Calculated properties

Calculations on a 6-atom W cluster on hydroxylated monoclinic HfO2(-111), with 2.3 terminal OH and 2.3 bridging OH per nm² (lowest flat-lying form) with r2SCAN+rVV10 (remark: a lower structure may have been missed; the flat form isn't level) yield a shortest W-W distance within the cluster of 2.23 Å, a shortest distance to a surface O atom of 2.00 Å, a net Bader charge on the cluster of 0.84 e, a net Hirshfeld spin moment on the cluster of 1.8 μB and an adhesion energy against the free cluster frozen in this shape (positive if bound) of 8.80 eV.